| Crystal | Case | Theory | Remark | Result |
|---|---|---|---|---|
| nitrogen atom adsorbed on the (111) surface of iridium | the most weakly bound atom of an adsorbed layer of 10.3 N atoms/nm² (6 per cell), with the others left on the surface, most stable site | rev-vdW-DF2 | metastable, as a structure with two adatoms bonded lies lower | z(N) − z(top atoms of clean surface) 1.39 Å; minimum N–Ir interatomic distance 1.97 Å; nearest-neighbor N–N distance between this atom and the rest of the layer 2.73 Å; Bader effective charge of N -0.57 e |
| one N-for-Si substitution 4.4 Å deep in tetragonal MoSi2(112) with Si termination | N relaxes off the site | rev-vdW-DF2 | - | z(N) − z(top atoms of clean surface) -4.88 Å; off-site displacement of N 0.95 Å; minimum N–Si interatomic distance 1.82 Å; minimum N–Mo interatomic distance 2.22 Å; Bader effective charge of N -1.56 e; Δr_max (host atoms) 0.19 Å |
| Al-terminated RuAl(100) with one Al atom in the surface plane replaced by N | N relaxes off the site | rev-vdW-DF2 | - | z(N) − z(top atoms of clean surface) -1.04 Å; off-site displacement of N 1.04 Å; minimum N–Al interatomic distance 1.98 Å; minimum N–Ru interatomic distance 2.03 Å; Bader effective charge of N -1.22 e; Δr_max (host atoms) 0.21 Å |
| TS for inward diffusion of N at Si-terminated IrSi(011) | axes b < a < c, 1.3 N atoms/nm², between its most stable site up to 2.15 Å deep and that 2.15 to 4.3 Å deep | rev-vdW-DF2 | a whole plane shifted sideways, so it may depend on the slab's size | z(N) − z(top atoms of clean surface) -4.01 Å; minimum N–Si interatomic distance 1.68 Å; minimum N–Ir interatomic distance 1.93 Å; Bader effective charge of N -1.65 e |
| atomic N on the Mo(110) surface | 1.8 N atoms/nm², most stable site | rev-vdW-DF2 | - | z(N) − z(top atoms of clean surface) 1.15 Å; minimum N–Mo interatomic distance 1.96 Å; Bader effective charge of N -1.18 e |
| subsurface interstitial N under the Rh(100) surface | 1.7 N atoms/nm², most stable site up to 2.15 Å deep | rev-vdW-DF2 | - | z(N) − z(top atoms of clean surface) -0.51 Å; minimum N–Rh interatomic distance 1.87 Å; Bader effective charge of N -0.71 e |
| the transition state for diffusion of N into the Ta(110) surface | 1.6 N atoms/nm², between its most stable site up to 2.15 Å deep and that 2.15 to 4.3 Å deep | rev-vdW-DF2 | - | z(N) − z(top atoms of clean surface) -2.81 Å; minimum N–Ta interatomic distance 1.99 Å; Bader effective charge of N -1.55 e |
| substitutional N at the Si site 5.1 Å below the Si/Ti-terminated Ti5Si3(0001) surface | - | rev-vdW-DF2 | - | z(N) − z(top atoms of clean surface) -5.22 Å; off-site displacement of N 0.62 Å; minimum N–Ti interatomic distance 2.05 Å; Bader effective charge of N -1.64 e; Δr_max (host atoms) 0.25 Å |